First-principles data

B2 LuIr / r2SCAN / calculated band gap: 0.0 eV
monoclinic Ba$_2$In$_2$Bi$_2$Sb (C2/m, No. 12) / r2SCAN+rVV10 / volume: 35 Å³ per atom
monoclinic NaGeAs$_3$ (P2$_1$/m, No. 11) / r2SCAN+rVV10 / hole effective mass perpendicular to the bc plane: 0.20 mₑ / effective hole mass parallel to b: 1.3 mₑ / effective mass of holes in the c direction: 1.7 mₑ
tetragonal Nb$_5$IrPt$_4$ (P4/mmm, No. 123) / r2SCAN / unscreened free-carrier plasma energy ħω_p: 6.12 eV / lowest bare plasma energy over all polarisations: 4.70 eV / lowest plasmon excitation energy: 13.46 eV / LSPR quality factor −ε′/ε″ (λ = 633 nm): 0.13 / total solar absorptance of an opaque surface: 36 % / light transmittance τ$_v$ of a 10 nm layer: 15 %
cubic YScPdCu (F$\bar{4}$3m, No. 216) / r2SCAN / D(E$_F$): 0.69 per eV per atom
monoclinic Ce(PO$_4$)Cl (C2/m, No. 12) / r2SCAN / cerium 5d occupation number per atom: 1.4 / mean energy of the filled cerium 5d states measured from the valence band edge: -3.64 eV / cerium 4f occupation number per atom: 0.9 / mean energy of the filled cerium 4f states measured from the valence band edge: -1.65 eV / phosphorus 3p occupation number per atom: 1.0 / mean energy of the filled phosphorus 3p states measured from the valence band edge: -5.30 eV
tetragonal SrPd$_2$SnSi (P4/nmm, No. 129) / r2SCAN / unscreened free-carrier plasma energy ħω_p: 4.77 eV / lowest bare plasma energy over all polarisations: 2.70 eV / lowest plasmon excitation energy: 12.85 eV / LSPR quality factor −ε′/ε″ (λ = 633 nm): 1.1 / total solar absorptance of an opaque surface: 33 % / light transmittance τ$_v$ of a 10 nm layer: 41 %
tetragonal HfPd$_6$Al (P4/mmm, No. 123) / r2SCAN / volume: 15 Å³ per atom
Pd9In2Te (P4/mmm) / r2SCAN / unscreened free-carrier plasma energy ħω_p: 2.82 eV / lowest bare plasma energy over all polarisations: 2.38 eV / LSPR quality factor −ε′/ε″ (λ = 633 nm): 0.22 / total solar absorptance of an opaque surface: 37 % / light transmittance τ$_v$ of a 10 nm layer: 18 % / hyperbolic spectral bandwidth Δ(ħω): 0.00 eV
monoclinic Mg$_2$FeTa$_2$O$_8$ (C2/c, No. 15) / r2SCAN+U / electron effective mass along a direction 31° from [001]: 1.8 mₑ / electron mass 16° off the [10$\bar{1}$] direction: 2.8 mₑ / m$_e$*[010]: 5.8 mₑ
monoclinic SbF$_3$ (C2/m, No. 12) / r2SCAN+rVV10 shifted to the HSE06 gap / energy at which direct absorption first reaches 1 per micrometre: 6.07 eV / calculated optical absorption onset relative to E$_g$: 0.66 eV / energy at which direct absorption first reaches 10 per micrometre: 6.48 eV / linear absorption coefficient (direct transitions, 589 nm): 0.00 per μm / ideal solar cell efficiency η (thickness L = 0.5 μm, direct absorption): 0.0 %
tetragonal K$_3$NpO$_2$F$_5$ (I4$_1$/a, No. 88) / r2SCAN+U / oxygen 2p occupation number per atom: 4.3 / mean energy of the filled oxygen 2p states measured from the valence band edge: -2.48 eV / fluorine 2p occupation number per atom: 5.6 / mean energy of the filled fluorine 2p states measured from the valence band edge: -2.35 eV
Ra3Fe2O6 (I4/mmm) / HSE06 / calculated minimum direct band gap: 3.06 eV / calculated electronic band gap E$_g$ with SOC included: 2.95 eV
tetragonal SrIr$_2$Al$_2$ (P4/nmm, No. 129) / r2SCAN / mean Bader charge on strontium atoms: 1.40 e / mean Bader charge on iridium atoms: -2.60 e / mean Bader charge on aluminum atoms: 1.90 e
Sn4GeTe5 (I4) / r2SCAN+rVV10 / V$_{zz}$ at the Sn nucleus: -1.40 ×10²¹ V/m² / EFG asymmetry parameter η at the Sn site: 0.55 / V$_{zz}$ at the Ge nucleus: -3.27 ×10²¹ V/m² / EFG asymmetry parameter η at the Ge site: 0.00 / magnitude of the Ge quadrupole coupling constant: 15.5 MHz / Ge NQR frequency ν$_{NQR}$ (highest line): 2.58 MHz
hexagonal Ti$_4$ZnC$_3$ (P6$_3$/mmc, No. 194) / r2SCAN / plasma energy ħω_p: 3.26 eV / √⟨v_F²⟩: 4.41 ×10⁵ m/s / ρ·λ: 21.0 ×10⁻¹⁶ Ω m² / minimum unscreened plasma frequency: 1.77 eV / highest plasma frequency ω$_p$ in any direction: 3.79 eV / resistivity scaling figure of merit ρλ for the best axis: 16.0 ×10⁻¹⁶ Ω m²